Task: estimate the rev-vdW-DF2//r2SCAN+rVV10 result for the etch step *RuO2F + *F → RuO2F2(g) (the Ru is an adatom, and takes F from the terrace) on F-covered Ru(10-10) (1.1 F atoms per nm² on the terrace) (A = 0.92 nm² per surface cell) (remark: not checked against measurements; its electronic state is in doubt; r2SCAN+rVV10's magnetism here may be an artefact).
Answer: product desorption energy 5.49 eV and negative of the adsorption energy of the gaseous product in its most stable adsorbed form found 6.41 eV